First-principles data

## amorphous SiBCN (hydrogen content 8 at.%, cell composition Si₂₈B₂₄N₅₄C₈H₁₀), reaction B-N + H2O → B-OH + H-N of one molecule with one B-N bond, B bonded to 2 N and 1 C is attacked and N bonded to 1 B and 2 Si leaves, its back bonds at 109° and 114° to the one 1.46 Å bond chosen for a low TS
PBE0-D3(BJ) on r2SCAN+rVV10 geometries results
remark: the glass is a bond-switching model; this glass's gap and easiest reactions may be those of defects; the attacked bond doesn't fully break
calculated Eg (Γ point, TS): 4.29 eV
calculated Γ–Γ gap of the periodic cell in the product configuration: 4.16 eV